Computed values

The reaction O-H* + Hf(OtBu)4 → O-Hf(OtBu)3* + tBuOH (Hf(OtBu)4 = tetrakis(tert-butoxo)hafnium) at a full inhibitor layer of (dimethylamino)trimethylsilane (bound by SiMe3(NMe2) + H* → SiC3H9* + C2H7N; 2.5 per nm²) on amorphous HfO2 with 6.7 OH per nm² (1.19 nm² cell, gas at 10 Pa) was studied in transition-state theory on rev-vdW-DF2//r2SCAN+rVV10 (remark: not checked against measurements; a surface atom is drawn up, over an unknown barrier; an unconfirmed saddle; one patch of a glass that a learned potential made; the top may be a constrained point on the way into the layer; with estimated vibrations), where its log k_b (base 10, backward reaction, s⁻¹) at 250 °C equals 11.4 and its log10 of the reactive sticking coefficient at 250 °C equals -17.7.